DFT results

1. P6₃mc phase of ZnO with 1.39% of its zinc atoms replaced by titanium (5.9×10²⁰ cm⁻³), periodically doped with neutral impurities, r2SCAN cell parameters from before doping, excluding SOC: DFT-r2SCAN (remark: the same calculation in HSE06 missed its lab check) optical effective mass along the c axis (undoped host, rigid bands, same electron concentration) 0.457 m0, optical effective mass for E ⊥ c (pure host, rigid bands, equal electron count) 0.477 m0
2. InGaZnO₄ (space group R3m) with 4% Hf substitution on the Zn sublattice (4.9×10²⁰ cm⁻³), Ga and Zn ordered into separate layers, periodic impurities in the neutral charge state, lattice vectors from r2SCAN before doping, SOC off: TASK on r2SCAN geometries (remark: the same calculation in HSE06 missed its lab check) optical effective mass along the c axis (undoped host, rigid bands, same electron concentration) 0.444 m0, optical effective mass for E ⊥ c (pure host, rigid bands, equal electron count) 0.415 m0
3. 2H-MoSe2 (P63/mmc) with Hf on 4.17% of the Mo sites (6.7×10²⁰ cm⁻³), bulk layered crystal, periodic array of neutral dopants, at the undoped r2SCAN+rVV10 lattice, no spin-orbit coupling: r2SCAN on r2SCAN+rVV10 geometries (remark: the same calculation in HSE06 missed its lab check) c-axis optical mass m*_opt (undoped host, rigid bands, same hole concentration) 1.34 m0, optical mass for E ⊥ c in the rigid-band model of the undoped crystal at matched hole density 0.893 m0
4. Si3Ge (P-4m2) with Tl on 12.5% of the Ge sites (1.5×10²¹ cm⁻³), ordered alloy, periodic array of neutral dopants, at the undoped r2SCAN lattice, no spin-orbit coupling: TASK on r2SCAN geometries (remark: the same calculation in HSE06 missed its lab check) c-axis optical mass m*_opt (undoped host, rigid bands, same hole concentration) 0.344 m0, optical mass for E ⊥ c in the rigid-band model of the undoped crystal at matched hole density 0.343 m0
5. wz-CdS (P6_3mc) with 1.39% In substitution on the Cd sublattice, 2.8×10²⁰ cm⁻³, neutral dopant repeated periodically, cell clamped at the dopant-free r2SCAN+rVV10 lattice, SO coupling ignored: LAK on r2SCAN geometries (remark: the same calculation in HSE06 missed its lab check) optical effective mass along the c axis (undoped host, rigid bands, same electron concentration) 0.300 m0, optical effective mass for E ⊥ c (pure host, rigid bands, equal electron count) 0.325 m0
6. GaAlAs2 (P-4m2) with Si on 12.5% of the Al sites (1.4×10²¹ cm⁻³), ordered alloy, periodic array of neutral dopants, at the undoped r2SCAN lattice, no spin-orbit coupling: LAK on r2SCAN geometries (remark: the same calculation in HSE06 missed its lab check) optical effective mass along the c axis (undoped host, rigid bands, same electron concentration) 0.424 m0, optical effective mass for E ⊥ c (pure host, rigid bands, equal electron count) 0.369 m0